Task: estimate the RPBE + defect scattering theory result for V_Pt in Pt2Si [I4/mmm, tetragonal] (remark: not checked against measurements; spin-orbit coupling would change it).
Answer: direction-averaged residual resistivity per atomic percent in the dilute limit 6.97 μΩ cm per at.%

Q: What does PBEsol + defect scattering theory give for C_Si in CaSi [Cmcm, orthorhombic] (remark: not checked against measurements)?
A: The direction-averaged residual resistivity per atomic percent in the dilute limit is 11.4 μΩ cm per at.%.